| Compound | System | Functional | Remark | Barrier height from the separately adsorbed reactants [eV] |
|---|---|---|---|---|
| reaction Ru(chd)* + O* → Ru(cyclo[CH2CHCHCHCHCH])* + OH* on Ru(10-15) | chd: 1,3-cyclohexadiene | rev-vdW-DF2 | this method missed its lab check; the barrier may be far too high, as the path may not begin at the reactant's lowest pose | 1.34 |
| C2H5* + O* -> C2H4* + OH* on Mo (110) | - | optB88-vdW//rev-vdW-DF2 | the same calculation in rev-vdW-DF2 missed its lab check | 1.31 |
| RhF6* + B* -> RhF5* + BF* on Rh (111) | - | RPBE//rev-vdW-DF2 | - | 0.68 |